Computed values

Q: What does r2SCAN give for ordered RbCl₀.₈I₀.₂(100) surface in C2/m, #12 (13.6 Å thick film)?
A: The calculated direct gap E_g,dir is 3.965 eV.

Task: estimate the HISS+SOC result for InAlPSb(010) surface in Cc, #9 (17.0 Å thick film).
Answer: calculated direct gap E_g,dir 2.018 eV